First-principles data

Calculations on B2Al5As4P3 (space group R3m) with r2SCAN yield an electron band mass of 0.19 m₀. With TASK, we obtain for Rb2CuCl3 (space group I4/mmm) an electron band mass of 0.60 m₀. With r2SCAN, we obtain for Bi2MoO6 (space group I-42m) an electron band mass of 0.79 m₀. With optB86b-vdW, we obtain for Rb4KNaLi2Te4 (space group I-42m) an electron band mass of 0.24 m₀. With r²SCAN+D3(BJ), we obtain for C22H14N2O2S (space group C2/c) (under biaxial strain of +1.6% in the (100) plane, other dimensions fixed) (remark: doubtful) an electron band mass of 4.05 m₀. With optPBE-vdW, we obtain for C4H4GaI3N2 (space group P-1) an electron band mass of 4.99 m₀. With r2SCAN, we obtain for Bi2CuAgO4 (space group P-6m2) (lattice parameters set to Y2CuAgO4 values) an electron band mass of 0.39 m₀. Calculations on Tl2SnI6 (space group Fm-3m) with mBJ yield an electron band mass of 0.21 m₀. With HSE06, we obtain for As4N6O (space group Pnnm) (lattice parameters set to P4N6O values) an electron band mass of 0.59 m₀. Calculations on SrGeF (space group R-3m) (+6.75% shear, axes [1-100] and [11-20]) with r2SCAN yield an electron band mass of 0.09 m₀. With GLLB-SC, we obtain for Zn3SeTe2 (space group C222) (under biaxial strain of +1.5% in the (001) plane, other dimensions fixed) an electron band mass of 0.05 m₀. Calculations on an isolated sheet of Sn4Se3Te (isotropic in-plane strain of +0.75%) with PBEsol yield an electron band mass of 0.10 m₀. Calculations on PbCd4Se5 (space group Imm2) with LDA yield an electron band mass of 0.59 m₀. With PBEsol, we obtain for ScAl3BN5 (space group Cm) an electron band mass of 0.56 m₀. Calculations on PbFBr (space group C2/m) with r²SCAN+rVV10 yield an electron band mass of 0.58 m₀. Calculations on Cu6TaVTe8 (space group P-4m2) (under biaxial strain of +1% in the (110) plane) with HSE06 yield an electron band mass of 1.61 m₀.